First-principles data

| Compound | Case | Theory | Remark | ε(-1/-2) − E_VBM (monoclinic HfO2) [eV] |
|---|---|---|---|---|
| regular Si atom (as a self-trapping site) near the interface of monoclinic HfO2(001) on amorphous SiO2 | a-SiO2 side, 0.6 Å from interface 1, site with 4 O nearest neighbors | TASK | one site in one model; a metastable level in HSE06; includes a wider rearrangement of the stack; the carrier is trapped on other atoms nearby; the same calculation in HSE06 missed its lab check | 4.58 |